DFT results

At the r²SCAN level, ordered Ta$_{0.5}$Nb$_{0.5}$Au (space group Cmm2) shows a calculated bandgap energy of 0.00 eV.